Computed values

monoclinic hafnium dioxide (P21/c), substitutional Sc on the Hf site (Sc_Hf), charge +1, spin 1, about C1 symmetry, nucleus: Hf with 7 O at 2.04 to 2.24 Å, 2.16 Å from the atom with the most spin by HSE (remark: a lower, rearranged state exists; the isotropic part lacks core polarization) -> isotropic hyperfine coupling constant of ¹⁷⁷Hf -8.88 MHz, dipolar ¹⁷⁷Hf hyperfine coupling constant T (A∥ = a_iso + 2T) -0.41 MHz
ordered Hf0.5Zr0.5O2 (Pc), Y-Mg pair (Y_Hf–Mg_Hf), polar orthorhombic phase, Hf and Zr in alternate (001) planes, charge 0, spin 1/2, about C1 symmetry, nucleus: Hf with 8 O at 2.04 to 2.63 Å, 2.63 Å from the atom with the most spin by PBEsol on HSE06 geometries (remark: a lower, rearranged state exists; the isotropic part lacks core polarization) -> isotropic hyperfine coupling constant of ¹⁷⁷Hf -7.85 MHz, dipolar ¹⁷⁷Hf hyperfine coupling constant T (A∥ = a_iso + 2T) -0.23 MHz